Simulation summary

| Crystal | Symmetry | Method | Position of the strongest Raman peak above 50 cm⁻¹ (HSE06) [cm⁻¹] | Raman scattering efficiency of the strongest peak above 50 cm⁻¹ (HSE06) [10⁻⁹ per cm and steradian] | HSE06 differential Raman cross section per unit volume summed over all non-LO lines above 50 cm⁻¹ [10⁻⁹ per cm and steradian] | Area of the most intense Raman band as a percentage of the total spectral area (HSE06) [%] | Highest zone-centre vibrational wavenumber from HSE06, excluding the LO shift [cm⁻¹] |
|---|---|---|---|---|---|---|---|
| Zn3Ge7P6 | I-43m | hybrid DFT (HSE06) | 392 | 2719.2 | 10701.5 | 25 | 392 |